Computed values

| formula | space group | theory | result |
|---|---|---|---|
| Au1 Br6 Se2 | P-1, No. 2 | r2SCAN+rVV10 shifted to the HSE06 gap | n(0) 3.06; high-frequency dielectric constant ε∞ 9.33; index of refraction at 589 nm 2.79; long-wavelength birefringence 1.502; birefringence (λ = 589 nm) 1.320; direct-transition absorption onset at α = 1 × 10⁴ cm⁻¹ 1.02 eV |
| As3 Sb1 | Pmmn, No. 59 | r²SCAN | main component Vzz of the EFG tensor at Sb -8.32 ×10²¹ V/m²; (Vxx − Vyy)/Vzz at the Sb site 0.13; modulus of the antimony nuclear quadrupole coupling e²Qq/h 109 MHz; position of the highest-frequency peak in the antimony NQR spectrum 32.7 MHz |
| Bi4 Pd4 Sr3 | Immm, No. 71 | r2SCAN+rVV10 | mean Sr Bader volume 20.6 Å^3; mean Pd Bader volume 26.0 Å^3; mean Bi Bader volume 33.0 Å^3 |
| Cs1 O8 W2 Y1 | P-3m1, No. 164 | r²SCAN | density of states effective mass for electrons 2.5 m₀; effective DOS Nc (T = 300 K) 9.7e+19 cm^-3; energy separation to the next conduction band 0.00 eV; hole effective mass 4.4 m₀; hole DOS mass mdh 11 m₀; effective density of states for holes at T = 300 K 9.3e+20 cm^-3 |
| B3 Ba3 Ga1 O9 | R-3, No. 148 | r²SCAN | elastic tensor component C11 144 GPa; elastic tensor component C12 57.8 GPa; elastic tensor component C13 65.6 GPa; elastic tensor component C33 208 GPa; elastic tensor component C44 47.8 GPa; elastic tensor component C14 0.9 GPa |
| Au1 Zn11 Zr1 | C2/m, No. 12 | r²SCAN | Drude plasma frequency 4.95 eV; RMS Fermi velocity 8.16 ×10⁵ m/s; resistivity–mean free path product (ρλ) 17.7 ×10⁻¹⁶ Ω m²; minimum plasma energy ħω_p 4.12 eV; ħω_p (max) 6.11 eV; ρ × λ (best axis) 11.8 ×10⁻¹⁶ Ω m² |
| Ag1 Ba1 F6 Mg1 | C2/m, No. 12 | r²SCAN | B/G 2.23; longitudinal elastic wave velocity (vl) 4.30 km s⁻¹; vt 2.28 km s⁻¹; average elastic wave velocity vm 2.55 km s⁻¹; TD 309 K; κ_min 0.82 W/(m·K) |
| Au3 Er3 Sb4 | I-43d, No. 220 | r²SCAN | modulus of rigidity (G) 43.5 GPa; E 112 GPa; Poisson ratio 0.29; ρ_calc 11 g/cc; bulk modulus (K) 89.9 GPa; universal elastic anisotropy (AU) 0.00 |
| Pb1 Tl8 | I4/mmm, No. 139 | r²SCAN | average net Bader charge per Tl atom 0.00 e; average net Bader charge per Pb atom 0.00 e |
| As2 Cs2 K3 Ni1 | P63/mmc, No. 194 | r2SCAN+rVV10 shifted to the HSE06 gap | n(0) 2.60; high-frequency dielectric constant ε∞ 6.76; index of refraction at 589 nm 2.41; long-wavelength birefringence 0.559; birefringence (λ = 589 nm) 0.452; direct-transition absorption onset at α = 1 × 10⁴ cm⁻¹ 0.88 eV |
| Ir1 Na6 O6 | R-3, No. 148 | r²SCAN | mean Na Bader volume 8.8 Å^3; mean Ir Bader volume 11.0 Å^3; mean O Bader volume 16.7 Å^3 |
| CuNbSe2 | P63mc | r²SCAN | Cu–Se nearest-neighbor distance 2.31 angstrom; Nb–Se nearest-neighbor distance 2.61 angstrom |